{"compound": "WCrFe₄", "space_group": "P-3m1", "method": "PBE", "a-axis lattice constant [angstrom]": 4.615, "cell length c [angstrom]": 7.600}
{"compound": "W", "space_group": "Im-3m", "method": "PBE", "electronic density of states near the Fermi level (within about 0.2 eV) [states/eV per atom]": 0.458, "average electron speed at the Fermi level [10⁵ m/s]": 8.022, "energy relative to the face-centred cubic (fcc) structure [meV/atom]": -486.0}
{"compound": "β-GaS", "space_group": "P6₃/mmc", "system": "ε_biax = +3% in the (0001) plane, all other strains zero", "method": "r²SCAN+D3(BJ)", "strain energy Es [meV/atom]": 17.58, "average in-plane stress (tensile positive) [GPa]": 4.080}
{"compound": "SrHfSe3", "space_group": "Pm-3m", "method": "PBEsol", "Hill-averaged Poisson ratio": 0.303, "longitudinal wave speed cL in a polycrystal [km s⁻¹]": 4.254, "transverse sound velocity vt of the polycrystalline aggregate [km s⁻¹]": 2.262, "θD from elastic constants [K]": 249.6}
{"compound": "FeSbS4", "space_group": "Cmmm", "method": "PBE", "magnetic moment per atom [μB per atom]": 0.0}
{"compound": "InTe", "system": "sheet", "method": "PBEsol", "VBM depth below vacuum [eV]": 5.4}
{"compound": "Sr3HfTi2O9", "space_group": "P4/mmm", "system": "at 7.5 GPa", "method": "PBEsol", "cell volume per atom [Å³/atom]": 12}
{"compound": "ordered Hf₀.₇₅Ti₀.₂₅N", "space_group": "P2₁/m", "system": "biaxially strained by +2.4% in the (100) plane", "method": "PBEsol", "electronic density of states near the Fermi level (within about 0.4 eV) [states/eV per atom]": 0.332, "strain energy Es [meV/atom]": 20.44, "average in-plane stress (tensile positive) [GPa]": 12.32}
{"compound": "BaSr₂O₃", "space_group": "P-3m1", "system": "P-3m1 site ordering, fraction of unlike pairs = 17%", "method": "rSCAN", "remark": "doubtful: it includes the strain energy of another functional's geometry", "configurational energy relative to the ordered P-3m1 structure containing 33% unlike pairs [meV/atom]": 0.290}
{"compound": "YBAlN₃", "space_group": "P2₁", "method": "PBE", "me* [m_e]": 0.72}
{"compound": "NaBiCl₄", "system": "ultrathin sheet, strained +2% along both in-plane axes", "method": "LAK", "electron affinity (EA) [eV]": 4.6}
{"compound": "SnGe2", "space_group": "I4/mmm", "method": "rSCAN", "remark": "doubtful: it includes the strain energy of another functional's geometry", "E − E(P3m1) [meV/atom]": 384.6}
{"compound": "ordered Al₀.₅In₀.₅N", "space_group": "R-3m", "method": "PET-OMat-S (machine-learned potential)", "remark": "without LO-TO splitting", "highest optical phonon frequency at Γ [cm^-1]": 584}
{"compound": "TaNbS₅", "space_group": "I4mm", "method": "r2SCAN", "formation energy per atom [eV/atom]": -0.6}
{"compound": "ReMoO₆", "space_group": "P4/mmm", "system": "biaxially strained by +2.4% in the (001) plane", "method": "PET-OMat-S (machine-learned potential)", "strain energy Es [meV/atom]": 27.37, "average in-plane stress (tensile positive) [GPa]": 12.37}
{"compound": "Lu₃ScCo₂", "space_group": "Fd-3m", "method": "PBE", "formation energy per atom [eV/atom]": -0.2}